First-principles data

| formula | system | functional | remark | result |
|---|---|---|---|---|
| HfO2 on GaAs(110) | O atom (bonded to 3 Hf at 2.08 to 2.15 Å; 4.7 Å into the amorphous HfO2 from the interface) in a stack | PBEsol ΔSCF on HSE06 geometries | atoms' shifts narrowly missed their lab check; one small model of the interface | O 1s chemical shift from the average binding energy in the bulk-like region of the amorphous HfO2 -0.02 eV; O 1s BE shift due to initial-state effects, relative to the average BE inside the a-HfO2 layer 0.05 eV; final-state term of ΔEB(O 1s) relative to the mean line inside the a-HfO2 -0.07 eV |
| surface reaction Al(C2H5)Br_ads → AlBr_ads + C2H5_ads on Al3Ta(110), Al termination | - | harmonic transition-state theory on r²SCAN+rVV10//rev-vdW-DF2 | the same calculation in rev-vdW-DF2 missed its lab check on barriers; the surface itself rearranges; the saddle has no imaginary mode on a rigid slab | 300 °C reverse rate constant per site at unit coverages, log10(k/s⁻¹) 11.2 |
| amorphous InGaZnO4 (cooled at 3 K/ps) | In atom (with a share of the trapped electrons; neighbours O at 2.15, 2.17, 2.17, 2.21 and 2.38 Å; nearest metal Ga at 2.53 Å; 4.04 Å from the defect) at interstitial H (charge -1; as a hydroxyl; nearest metals Ga at 2.4 Å, Ga at 2.4 Å, Zn at 2.5 Å, In at 3.1 Å and In at 3.2 Å) | LAK on r²SCAN geometries | such values missed their lab check, which had only other elements; a learned potential made the glass; metals trap two of the electrons, and in HSE06 such forms are almost never as stable as charge +1; includes a lasting rearrangement of the glass; the sign means little, as η is near 1 | ¹¹⁵In NQCC (C_Q) -298 MHz; asymmetry parameter of the nuclear quadrupole interaction 0.94 |
| the reaction MoOCl* → MoO* + Cl* on Si-terminated Mo3Si(110) | - | optB88-vdW//rev-vdW-DF2 | the same calculation in rev-vdW-DF2 missed its lab check | forward activation barrier from the adsorbed reactant 0.89 eV |